First-principles data

When the aqueous cleavage of the Al-N bond of Al(NH2)2(NH3)-NHAl(NH2)2(NH3) (a cluster model of AlN) by F⁻ (3 further explicit waters, etchant at 1 mol/L, a path on which the metal first binds the new group) is calculated with LC-ωPBE-D3(BJ)/SMD//B3LYP-D4 (remark: this method missed its lab check; the metal has fewer neighbors than in many solids, so may react far more easily than its film; the metal may hold too few waters; ωB97M-V's barriers on metals are below measured ones; forms with a further bridge, which can be much lower, were left out), the activation free energy at 25 °C (largest rise from the reactants or any earlier minimum) is 62.9 kJ mol⁻¹ and the log10 of the pseudo-first-order Eyring rate constant per bond in s⁻¹ at 25 °C and 1 mol/L etchant is 1.8.
When F diffusion along the Σ3 (111)[1-10] symmetric tilt grain boundary in fcc Cu is calculated with RPBE (remark: the same calculation in r2SCAN missed its lab check), the relative energy of substitutional F, referenced to the most stable F state there is 0.00 eV, the energy of the F_Cu–V_Cu pair relative to the most stable F state there is 0.39 eV and the relative energy of interstitial F, referenced to the most stable F state there is 0.82 eV.
We ran r2SCAN with half a core hole on an O atom (neighbours In at 2.10 Å (which has 5 O), In at 2.11 Å (5 O), In at 2.14 Å (5 O); 1.68 Å from the defect) at an O vacancy (charge +2; the missing O was bonded to 3 In and 1 Zn; nearest metals In at 2.2 Å, In at 2.3 Å, Zn at 2.7 Å, In at 2.7 Å and In at 3.4 Å) in amorphous indium-zinc oxide (5:1 In:Zn) (broadened by 1 eV, energy scale aligned to the experimental peak of ZnO) (remark: not checked against measurements; a learned potential made the glass) and found that its O K-edge absorption intensity at the top of peak 1 of 3 (as a cross section) is 1.02 Mb, its O K-edge absorption cross section at the 2nd of 3 peaks is 0.92 Mb and its photoabsorption cross-section σ at the 3rd of 3 O K-edge peaks is 0.46 Mb.
When one Ar atom in amorphous GeO2 is calculated with transition-state theory on r2SCAN+rVV10 (remark: not checked against measurements; a learned potential made the glass; uncertain by an order of magnitude or more; a real film may be far more permeable), the log₁₀[P/(mol m⁻¹ s⁻¹ Pa⁻¹)] for the dilute gas at 25 °C, 5-cell median is -30.3, the log₁₀[P/(mol m⁻¹ s⁻¹ Pa⁻¹)] for the dilute gas at 200 °C, 5-cell median is -24.3 and the log₁₀[P/(mol m⁻¹ s⁻¹ Pa⁻¹)] for the dilute gas at 400 °C, 5-cell median is -21.3.
When an O atom (bonded to 1 In and 2 Ga; 3.05 Å from the defect) at an O vacancy (charge 0; the missing O was bonded to 1 In and 2 Ga; nearest metals In at 1.6 Å, Ga at 1.7 Å, Ga at 2.4 Å, Ga at 3.2 Å and Ga at 3.7 Å) in amorphous In-Ga oxide (In:Ga = 1:2) is calculated with r2SCAN meta-GGA (remark: such values missed their lab check; a learned potential made the glass), the ¹⁷O quadrupolar coupling constant C_Q is 5.83 MHz and the electric-field-gradient (EFG) asymmetry η is 0.56.
When the reaction Al(CH3)2Cl* → Al(CH3)Cl* + CH3* on Al/Ni-terminated NiAl(110) precovered with 3.0 Me-amd per nm² (1.64 nm² cell, Me-amd: N,N'-dimethylacetamidinate) is calculated with rev-vdW-DF2, the breaking Al-C bond distance at the TS is 2.40 Å, the magnitude of the TS imaginary frequency with the slab atoms held fixed is 82 cm-1, the net adsorbate charge at the transition state from Bader analysis is -0.30 e and the zero-point vibrational energy correction to the forward reaction barrier is -0.03 eV.
We ran RPBE//rev-vdW-DF2 on N2H4 adsorbed on Ru(0001) with an F precoverage of 11.8 nm⁻² (simulation cell of 1.02 nm² in the surface plane) (remark: the same calculation in rev-vdW-DF2 missed its lab check on clean surfaces) and found that its Ead (negative = bound) is -1.80 eV and its weakening of adsorption relative to the clean surface (positive if weaker) is -1.02 eV.
When cleavage on the (100) plane of Ti2N [P42/mnm] (anti-rutile-type structure) is calculated with r2SCAN meta-GGA (remark: this method missed its lab check; r2SCAN probably overstates the clean faces' magnetism; leaves out plastic flow and lattice trapping), the minimum Griffith mode-I fracture toughness over crack-front directions is 1.16 MPa m^0.5 and the ideally brittle (Griffith) mode I toughness, maximised over crack front orientation is 1.34 MPa m^0.5.
We ran G0W0@ωB97X-D3(BJ)//ωB97X-D3(BJ) on gaseous SiCl3(NSi2H6) (name: trichloro(disilylamino)silane) and found that its binding energy of occupied level 7 counted down from the HOMO, degenerate levels counted once is 13.8 eV, its binding energy of occupied level 8 counted down from the HOMO, degenerate levels counted once is 13.8 eV, its binding energy of occupied level 9 counted down from the HOMO, degenerate levels counted once is 15.1 eV, its binding energy of occupied level 10 counted down from the HOMO, degenerate levels counted once is 17.1 eV, its binding energy of occupied level 11 counted down from the HOMO, degenerate levels counted once is 18.8 eV and its binding energy of occupied level 12 counted down from the HOMO, degenerate levels counted once is 18.9 eV.
We ran DD-PBE0 on an O vacancy capturing one H in amorphous Ga-Sn-O (Ga:Sn = 1:1) (averaged over sites) (remark: a learned potential made the glass; not checked against measurements) and found that its vacancy-filling energy per H relative to H2 gas, with charge 0 empty and +1 filled and the Fermi energy at the conduction-band minimum (negative if favorable) is 0.17 eV and its vacancy-filling energy per H relative to H2 gas, with charge +2 empty and +1 filled and the Fermi energy at the conduction-band minimum (negative if favorable) is -0.92 eV.
We ran r2SCAN on HSE06 geometries on a complex of a substitutional Sc impurity at the Hf site and a substitutional F impurity at the O site in polar orthorhombic HfO2 [Pca21] (charge -1, spin 1/2, on the O site with 3 Hf at a mean 2.10 Å, about C1 symmetry, nucleus: Hf with 7 O at 2.04 to 2.26 Å, 5.93 Å from the atom with the most spin) (remark: this charge is never the stable one; the electron may be partly the host's own) and found that its Voronoi atomic spin population ρ is 0.004 electrons.
When a single Hf adatom on Mo(211) is calculated with RPBE (remark: the same calculation in r2SCAN+rVV10 missed its lab check on metal adatoms), the adsorption energy referenced to the isolated gas-phase atom (negative if bound) is -6.054 eV.
When a substitutional Fe impurity at the La site in hexagonal La2O3 (charge 0, spin 5/2, about C3v symmetry, nucleus: O with 1 Fe at 1.90 Å and 3 La at 2.51 to 2.59 Å, 1.9 Å from the atom with the most spin, mean of 3 alike) is calculated with DD-PBE0 on HSE06 geometries, the isotropic hyperfine interaction with the oxygen-17 nucleus is -9.38 MHz, the A_dip(¹⁷O) (A∥ = A_iso + 2A_dip) is -1.21 MHz, the ¹⁷O CQ is -1.70 MHz and the Voronoi atomic spin population ρ is 0.193 electrons.
We ran r2SCAN on HSE06 geometries on a complex of a substitutional Li impurity at the Al site and a substitutional B impurity at the Al site in wurtzite AlN [P63mc] (charge 0, spin 1, about C1 symmetry, nucleus: Al with 4 N at 1.87 to 1.91 Å, 4.73 Å from the atom with the most spin) (remark: the isotropic part lacks core polarization) and found that its a_iso(²⁷Al) is -12.1 MHz and its ²⁷Al anisotropic hyperfine constant b (A∥ = a + 2b) is 0.40 MHz.
We ran HSE06 on r2SCAN geometries on MgZnO2 in space group Pmc2₁ doped to 2.6×10²¹ cm⁻³ with Al on the Mg sublattice (12.5% of sites) (ordered alloy, neutral dopants in a periodic supercell, undoped r2SCAN lattice parameters, without SOC) (remark: not checked against measurements) and found that its penetration of the Fermi level into the conduction band of the impurity-free host with as many electrons in a uniform positive background is 1.692 eV.
When the reaction AlI* → Al* + I* on Al/Rh-terminated RhAl(110) precovered with 8.9 O per nm² (1.01 nm² cell) is calculated with rev-vdW-DF2 (remark: this method missed its lab check on clean surfaces' barriers; the surface itself rearranges; may include a further rebuilding of the surface; any barrier to entering the layer is left out), the transition-state level on the energy profile, with the gas-phase reactant as zero is -3.26 eV.
We ran HSE06-D3(BJ)//r2SCAN+rVV10 on the reaction Sn(acnac)* + F* + Hacnac(g) → Sn(acnac)2* + HF(g) (acnac = 4-iminopent-2-en-2-olate) at a top Sn atom (originally bonded to 5 O and 1 F) on fluorinated rutile SnO2(110) surface with F coverage of 9.3 nm⁻² (lateral cell area of 1.29 nm²) (remark: not checked against measurements; a state may be metastable; crowded by its periodic images; sensitive to the slab's thickness) and found that its energy of reaction for ligand uptake is 0.78 eV.
We ran harmonic transition-state theory on rev-vdW-DF2 on the reaction TaH3Cp2* + H* → TaH2Cp2* + H2* on N-terminated ε-TaN(10-11) (remark: this method missed its lab check on barriers; an adsorbate's ring lies on the surface, and has nearly left its metal; the barrier may be far too high, as the path may not begin at the reactant's lowest pose; no saddle, and the path may rise further; a reactant or product has no intact minimum) and found that its log₁₀(k1/s⁻¹), forward step, per site with θ = 1 for each adsorbed reactant, T = 200 °C is -16.6, its log₁₀(k1/s⁻¹), forward step, per site with θ = 1 for each adsorbed reactant, T = 300 °C is -11.1 and its log₁₀(k1/s⁻¹), forward step, per site with θ = 1 for each adsorbed reactant, T = 400 °C is -7.3.
We ran ωB97X-D3(BJ) on the reactant complex (RC) of the protolysis RhCl3(g) + H2O2(g) → Rh(OOH)Cl2(g) + HCl(g) (multiplicity: singlet) and found that its Rh-Cl bond length (bond that breaks during the reaction) is 2.20 Å, its Mayer bond order for the rhodium–chlorine bond that undergoes cleavage in the reaction is 1.00, its H-O bond length (bond that breaks during the reaction) is 0.98 Å, its Mayer bond order for the hydrogen–oxygen bond that undergoes cleavage in the reaction is 0.92, its distance between the Rh and O atoms that become bonded in the reaction is 2.15 Å and its bond order (Mayer) of the Rh–O bond formed on going from reactants to products is 0.37.
When perovskite SrZrO3 with 1 Na for Sr and 1 F for O in 8 formula units (lowest arrangement found, stress-free, space group Pm, pseudocubic axes a ≤ b ≤ c) is calculated with r2SCAN+rVV10 (remark: not checked against measurements), the lattice constant a is 4.088 Å, the cell length b is 4.095 Å, the c-axis length is 4.100 Å, the cell volume divided by the number of formula units is 68.64 Å^3, the average cation–anion–cation bond angle between linked octahedra is 155.2 deg and the maximum deviation from 90° of the angles between lattice vectors is 0.4 deg.
We ran G₀W₀@r2SCAN + r2SCAN+rVV10 relaxation energies on a substitutional Ti impurity at the Al site in ordered AlSb0.5As0.5 [P-4m2] (atomically ordered alloy) (remark: spin-orbit coupling matters here, and is left out; less sure for a partly filled d or f shell; not converged with the cell's size; not checked against measurements) and found that its (+1/0) level relative to the valence band maximum is 0.82 eV.
When the elementary step cyclo[CH(CH3)CH2CH2CH2CH2]* → cyclo[C(CH3)CH2CH2CH2CH2]* + H* on the Ir(100) surface is calculated with RPBE//rev-vdW-DF2, the transition-state level on the energy profile, with the gas-phase reactant as zero is 1.22 eV.
We ran rev-vdW-DF2 on the band of the symmetric Ge-H stretch of GeH2 bonded to two Ge (one mode per cell) at the reacting site after the step Ge2H6(g) → Ge2H5* + H* (at neighbouring atoms of two dimers in one row (bare Si and bare Ge)) on clean Si(001)-2×1 (2.4 nm² cell) (remark: the product may have lower forms) and found that its average length of the stretching bonds is 1.542 Å.
We ran LC-ωPBE-D3(BJ)/SMD//B3LYP-D4 on OH⁻-mediated Zr–O bond cleavage in the ZrF3-OSi(OH)3 cluster model of zirconium silicate in aqueous solution (3 additional explicit water molecules, 1 M etchant, hydrolysis) (remark: this method missed its lab check; the change with temperature is unreliable; the metal has fewer neighbors than in many solids, so may react far more easily than its film; the metal may hold too few waters; ωB97M-V's barriers on metals are below measured ones; forms with a further bridge, which can be much lower, were left out) and found that its log10 of the pseudo-first-order Eyring rate constant per bond in s⁻¹ at 80 °C and 1 mol/L etchant is 6.3.